First-principles data

HSE06 gives a P_{Te} center in rhombohedral BiKSTe (R3m) (substituted fraction x = 1/7) (remark: doubtful: the moment doesn't fit the electron count, so bands are partly filled on this k-mesh) a calculated largest spacing between adjacent energy levels near the Fermi level of 1.812 eV, a calculated occupied-unoccupied gap of 0.000 eV, a net spin magnetisation per cell of 0.522 μ_B and a max. atomic spin moment m_s of 0.035 μ_B.
HSE06+D3(BJ) gives monoclinic In7VSe8 (Cm) (dopants far apart) a calculated largest spacing between adjacent energy levels near the Fermi level of 1.119 eV, a calculated occupied-unoccupied gap of 1.119 eV, a net spin magnetisation per cell of 4 μ_B and a max. atomic spin moment m_s of 1.997 μ_B.
rMS-RPBEl gives KB2SbO6 (R-3) a calculated largest spacing between adjacent energy levels near the Fermi level of 4.102 eV and a calculated occupied-unoccupied gap of 4.102 eV.
mBEEF predicts that orthorhombic AgK2Sb (Cmcm) has a calculated largest spacing between adjacent energy levels near the Fermi level of 1.536 eV and a calculated occupied-unoccupied gap of 1.536 eV.
PBEsol+U gives Rb2PuCl6 (P-3m1) a calculated largest spacing between adjacent energy levels near the Fermi level of 1.906 eV and a calculated occupied-unoccupied gap of 1.668 eV.
HISS gives rhombohedral Ni4SrO8 (R-3m) a calculated largest spacing between adjacent energy levels near the Fermi level of 1.992 eV, a calculated occupied-unoccupied gap of 1.992 eV and a max. atomic spin moment m_s of 1.747 μ_B.
PBEsol gives a Se_{P} center (site 1 of 3) in monoclinic ordered In0.6Ga0.4P (C2) (substituted fraction x = 1/15) a calculated largest spacing between adjacent energy levels near the Fermi level of 0.798 eV and a calculated occupied-unoccupied gap of 0.000 eV.
DD-r2SCANH predicts that a Sn_{Al} center (next to 1 As and 3 P) in trigonal ordered In0.5Al0.5P0.75As0.25 (P3m1) (substituted fraction x = 1/8) (remark: doubtful) has a calculated largest spacing between adjacent energy levels near the Fermi level of 0.656 eV, a net spin magnetisation per cell of 0.499 μ_B and a max. atomic spin moment m_s of 0.095 μ_B.